DFT results

Formula	Space group	System	Method	Remark	Result
AsAu2Ga2P2Sb	P2, no. 3	-	GGA-PBEsol	-	volume 22.5 Å³/atom
CV2	P-3m1	+1.2% uniaxial strain along [11-20]	DFT-LDA	doubtful: the cells may differ in a second way, such as a distortion that only some of them made, so their differences needn't come from the stated change	density of states within about 0.2 eV of the Fermi level 0.494 states/eV per atom; mean Fermi velocity 3.642 10⁵ m/s; energy relative to the unstrained cell -6.876 meV/atom; uniaxial stress, positive in tension -1.887 GPa
AsFrN2	Fd-3m, no. 227	-	HSE	-	computed smallest direct gap 1.174 eV
CuGa2AsS2	I-4m2	+2% uniaxial strain along [100]	GGA-PBEsol	-	lowest optical phonon at the zone centre (negative if imaginary) 68.79 cm⁻¹